GaKS3SeSi (P1, no. 1) was studied in r2SCAN meta-GGA, where its E_f equals -0.97 eV/atom. PdNiAuIn (Pmmm) (-1% biaxial strain in the (001) plane) was studied in r2SCAN meta-GGA, where its longest Au bond length in the first coordination shell equals 2.870 Å and its lattice strain Δd/d0 of the (001) planes equals 1.126 %. Within HSE06 hybrid DFT, ordered SrTe0.25Se0.75 (Pmmm, no. 47) is found to have a calculated Eg of 2.79 eV. Within GW (G0W0@r²SCAN), GaI4In3Se4 (P1, no. 1) is found to have a calculated Eg of 2.66 eV. Within r2SCAN meta-GGA, CuGaRhTi (F-43m, no. 216) (biaxial ε∥ = -1.2%, (111) plane) is found to have an electronic DOS in a window of about ±0.2 eV centered on the Fermi energy of 0.746 states/eV per atom, an average vF of 3.038 10⁵ m/s, a strain energy of 3.926 meV/atom and a mean in-plane stress σ∥ (positive = tensile) of -3.757 GPa. GeSb2Te4 (R3m, no. 160) was studied in rVV10, where its lowest zone-center optical phonon frequency (negative if imaginary) equals 31.55 cm⁻¹. AuPdSc (I4mm, no. 107) was studied in r2SCAN meta-GGA, where its crystal density equals 10.98 g/cc, its nearest-neighbor distance averaged over all atoms equals 2.821 Å and its mean separation ⟨d⟩ between gold and its 10 closest neighbors equals 2.878 Å. BiSbSe6Sn3 (P312, no. 149) was studied in DFT-LDA, where its electronic DOS in a window of about ±0.4 eV centered on the Fermi energy equals 0.177 states/eV per atom, its arithmetic mean of the Voigt and Reuss shear moduli equals 20.53 GPa, its Young's modulus (Voigt–Reuss–Hill average) equals 53.35 GPa, its maximum phonon frequency at Γ (simulation cell) equals 169.0 cm⁻¹, its Poisson's ratio (Voigt–Reuss–Hill average) equals 0.299 and its longitudinal wave velocity of the polycrystalline aggregate equals 3.360 km/s. Zn7Se5Te2 (R3m) was studied in DFT (PBEsol), where its elastic stiffness coefficient c13 equals 35.35 GPa, its elastic stiffness coefficient c33 equals 110.0 GPa, its elastic stiffness coefficient c44 equals 23.46 GPa, its Poisson's ratio (Voigt–Reuss–Hill average) equals 0.303, its longitudinal wave velocity of the polycrystalline aggregate equals 4.174 km/s and its polycrystalline transverse sound velocity equals 2.220 km/s. MoO4Zn (I41/a, no. 88) was studied in DFT (PBEsol), where its lowest zone-center optical phonon frequency (negative if imaginary) equals -76.10 cm⁻¹. Within HSE06 hybrid DFT, GaN (R3m, no. 160) (7.5 GPa) is found to have a calculated Eg of 3.35 eV. As measured, GaN (P63mc) at ambient pressure has a band gap of 3.36 eV (300 K, direct). Within PET-MAD-S 1.6 (machine-learned potential), AgLiNaP (F-43m, no. 216) is found to have a lowest zone-center optical phonon frequency (negative if imaginary) of 118.5 cm⁻¹.